First-principles data

formula	symmetry	case	theory	total (electronic + ionic) dielectric constant
tetragonal Sr$_2$OPo	P4/nmm	shear strain of +4.5% between the [001] and [110] directions	r2SCAN meta-GGA	13.0